Simulation summary

Q: What does r2SCAN give for a Zn atom (bonded to 4 O; 3.89 Å from the defect) at an O vacancy holding one H (charge -1; as H on metal; the missing O was bonded to 1 Ga and 3 Zn; nearest metals Zn at 1.8 Å, Zn at 1.9 Å, Zn at 2.0 Å, Ga at 3.0 Å and In at 3.3 Å) in am-InGaZnO4 (remark: not checked against measurements; a learned potential made the glass; it may ionize in a larger cell; metals trap two of the electrons, and in HSE06 such forms are almost never as stable as charge +1; without the cell's charged background, about 0.2 eV higher per unit of positive charge; with the core hole its sign may differ)?
A: The initial-state Zn 1s core-level shift (CLS) from the mean Zn binding energy in the defect-free film is -0.45 eV and the Zn 1s binding energy shift in the initial-state approximation, relative to the same atom without the defect is -0.14 eV.

Q: What does r2SCAN give for a Zn atom (bonded to 4 O; 3.54 Å from the defect) at an O vacancy holding two H (charge 0; as two H on metals; the missing O was bonded to 1 In and 3 Zn; nearest metals Zn at 1.9 Å, Zn at 2.1 Å, Zn at 2.3 Å, In at 2.6 Å and Zn at 3.1 Å) in amorphous 1:1:4 indium-gallium-zinc oxide (remark: not checked against measurements; a learned potential made the glass; with the core hole its sign may differ)?
A: The initial-state Zn 1s core-level shift (CLS) from the mean Zn binding energy in the defect-free film is 0.09 eV and the Zn 1s binding energy shift in the initial-state approximation, relative to the same atom without the defect is -0.04 eV.

Q: What does r2SCAN give for a Zn atom (bonded to 4 O; 3.08 Å from the defect) at an O vacancy holding two H (charge 0; as two H on metals; the missing O was bonded to 2 In and 2 Zn; nearest metals Zn at 1.9 Å, Zn at 2.3 Å, In at 2.4 Å, In at 2.6 Å and Zn at 2.7 Å) in amorphous oxide of In and Zn in the atomic ratio 1:3 (remark: not checked against measurements; a learned potential made the glass; includes a lasting rearrangement of the glass; with the core hole its sign may differ)?
A: The initial-state Zn 1s core-level shift (CLS) from the mean Zn binding energy in the defect-free film is -0.04 eV and the Zn 1s binding energy shift in the initial-state approximation, relative to the same atom without the defect is 0.17 eV.

Task: estimate the r2SCAN result for a Zn atom (bonded to 4 O; 3.62 Å from the defect) at an O vacancy holding one H (charge +1; as H on metal; the missing O was bonded to 1 In, 1 Ga and 2 Zn; nearest metals Ga at 1.8 Å, Zn at 1.9 Å, In at 2.4 Å, Zn at 2.6 Å and Ga at 3.6 Å) in amorphous In-Ga-Zn oxide (In:Ga:Zn = 1:3:2) (remark: not checked against measurements; a learned potential made the glass; without the cell's charged background, about 0.2 eV higher per unit of positive charge; with the core hole its sign may differ).
Answer: initial-state Zn 1s core-level shift (CLS) from the mean Zn binding energy in the defect-free film 0.24 eV and Zn 1s binding energy shift in the initial-state approximation, relative to the same atom without the defect 0.11 eV